DFT results

[RPBE ΔSCF on r²SCAN+rVV10 geometries] clean RuAl(110), surface Ru atom (bonded to 6 Al and 4 Ru, and to S of the adsorbate; 0.1 Å above the adsorbate-free surface's top heavy atom; one of 2 alike) beside intact adsorbed BuSH, adsorption density 1.00 nm⁻² (remark: its lab check passed, but had no case like this; its calibration, in a metal, may not carry over; at best metastable, as a reacted form is lower): E_B(Ru 3d5/2) (E_F = 0, calibrated to one experimental line) = 278.91 eV
[PBEsol ΔSCF on r²SCAN+rVV10 geometries] adsorbate-free Ru(0001), surface Ru atom (bonded to H and 9 Ru; level with the adsorbate-free surface's top heavy atom; one of 2 alike) beside the adsorbed product of the step Ru(EtCp)2 → C14H17Ru* + H* (Ru(EtCp)2 dissociates at a C-H bond of an ethyl's CH3), adsorption density 0.99 nm⁻² (remark: its lab check passed, but had no case like this; the product may have lower forms): E_B(Ru 3d5/2) (E_F = 0, calibrated to one experimental line) = 279.67 eV, Ru 3d5/2 CLS relative to the substrate component = -0.33 eV